SrAl3(BO3)4 in R32 was studied in HSE, where its calculated E_g equals 0.3 eV.

Within HSE, Cr5O12 in Pbcn is found to have a calculated E_g of 3.1 eV.

Ac2SeF4 in R-3m, #166 was studied in HSE, where its calculated E_g equals 4.7 eV.

Within HSE, Tl2CrO4 in Pnma is found to have a calculated E_g of 3.3 eV.

Within HSE, EuYb2SbI3 in P4/mmm is found to have a calculated E_g of 0.9 eV.

Within HSE, ReH2Br6 in P21/c is found to have a calculated E_g of 2.4 eV.

Within HSE, Cs2KBP2 in C2/m, #12 is found to have a calculated E_g of 2.6 eV.

Within HSE, ScGa2Cl5 in C2/c is found to have a calculated E_g of 3.3 eV.

Eu3MgTa2O9 in P-3m1, #164 was studied in HSE, where its calculated E_g equals 2.0 eV.

Pd6Sn2S in P-62m, #189 was studied in r²SCAN, where its calculated E_g equals 0.0 eV.

HoCo2Ge2 in I4/mmm, #139 was studied in r²SCAN (remark: 4f levels left out), where its calculated E_g equals 0.0 eV.

Within HSE, HfPd2Si2 in I4/mmm, #139 is found to have a calculated E_g of 0.0 eV.

Ba6Sb2PBr3 in C2/m was studied in r2SCAN+rVV10, where its calculated E_g equals 1.1 eV.

RbPaAs2 in R-3m was studied in HSE, where its calculated E_g equals 1.9 eV.

Within HSE, C14H12F2N6O2S in P-1, #2 is found to have a calculated E_g of 3.8 eV.

Within HSE, Sr2CaAl2Sb4 in C2/m, #12 is found to have a calculated E_g of 0.2 eV.

Within HSE, SnSb2Te3 in P-3m1, #164 is found to have a calculated E_g of 0.0 eV.

PdPtGe in P-62m was studied in r²SCAN, where its calculated E_g equals 0.0 eV.

Within HSE, BaAcNpO6 in P-31c, #163 is found to have a calculated E_g of 3.1 eV.

K6FeF12 in R-3 was studied in HSE, where its calculated E_g equals 2.3 eV.

Within r2SCAN+rVV10, C20H15N2OP in P-1 is found to have a calculated E_g of 2.7 eV.

Sc3Ir2Ag in P4/mmm, #123 was studied in r²SCAN, where its calculated E_g equals 0.0 eV.

Within HSE, Zr5N6 in C2/m, #12 is found to have a calculated E_g of 0.0 eV.

Within HSE, KHg2SnBr8 in P-1, #2 is found to have a calculated E_g of 0.8 eV.

Within HSE, YCuF6 in R-3, #148 is found to have a calculated E_g of 4.3 eV.

Within HSE, Ba2AsN2 in C2/m, #12 is found to have a calculated E_g of 1.2 eV.

Within HSE, AgCuPdF6 in P42nm, #102 is found to have a calculated E_g of 0.1 eV.

La4IrIn3 in P4/mmm was studied in r²SCAN, where its calculated E_g equals 0.0 eV.

Within HSE, ScTaO4 in P21/c, #14 is found to have a calculated E_g of 4.2 eV.

NaCuZrSe2S in Cmcm, #63 was studied in r²SCAN, where its calculated E_g equals 0.5 eV.

Within HSE, PdP4F12 in I-43m, #217 is found to have a calculated E_g of 6.0 eV.

Cu3SeAt in Cm was studied in r2SCAN+rVV10, where its calculated E_g equals 0.4 eV.